First-principles data

1. orthorhombic Hf₃CaBa₂O₉ [Amm2]: HSE06@PBE theoretical band gap 5.44 eV
2. Ge9Si [R3m]: HSE theoretical band gap 0.89 eV
3. rhombohedral NbLiS₃ [R3c]: GGA-PBE theoretical band gap 0.84 eV
4. tetragonal ZrHfSi₂O₈ [I-4m2]: HSE06@PBE theoretical band gap 6.96 eV
5. rhombohedral FeF₃ [R-3c]: PBEsol+U theoretical band gap 3.75 eV
6. tetragonal In₂BAlN₄ [I-4], biaxially strained by -1% in the (001) plane: HSE theoretical band gap 2.62 eV
7. ScInN2 [P4/mmm]: HSE theoretical band gap 1.67 eV
8. monoclinic Bi₃SbSe₃Te₃ [Cm], biaxially strained by +3% in the (001) plane: HSE06@PBE theoretical band gap 0.90 eV
9. Si2N2O [Cmc21], +1% biaxial strain in the (001) plane, other dimensions held: rSCAN theoretical band gap 5.28 eV
10. triclinic Al₆GaYO₁₂ [P1]: HSE03 theoretical band gap 5.24 eV
11. α-CsCl [Pm-3m], biaxially strained by +1.5% in the (110) plane: HSE06@PBE theoretical band gap 6.18 eV [experiment: unstrained CsCl (Pm-3m): band gap 8.2 eV]
12. trigonal Al₃InN₄ [P3m1]: HSE theoretical band gap 2.60 eV